| Compound | Symmetry | Case | Functional | Remark | Thin-film resistivity at 295 K and 5 nm thickness [μΩ cm] | Thin-film resistivity at 295 K and 10 nm thickness [μΩ cm] | Thin-film resistivity at 295 K and 20 nm thickness [μΩ cm] |
|---|---|---|---|---|---|---|---|
| orthorhombic LuAlSi | #63 | (001) top surface, current in that plane and perpendicular to [100], single crystal with fully diffuse surfaces | r2SCAN + a Boltzmann size-effect model | not checked against measurements; its bulk resistivity comes from a calculation that missed its lab check | 49.1 | 37.9 | 31.9 |
| orthorhombic CaAg₂ | #74 | (110) top surface, current in that plane and perpendicular to [1-11], single crystal with fully diffuse surfaces | r2SCAN + a Boltzmann size-effect model | not checked against measurements; its bulk resistivity comes from a calculation that missed its lab check | 26.3 | 17.8 | 13.1 |
| orthorhombic YCoGe₂ | #63 | (011) top surface, current in that plane and perpendicular to [100], single crystal with fully diffuse surfaces | r2SCAN + a Boltzmann size-effect model | not checked against measurements; its bulk resistivity comes from a calculation that missed its lab check | 97.4 | 76.2 | 65.3 |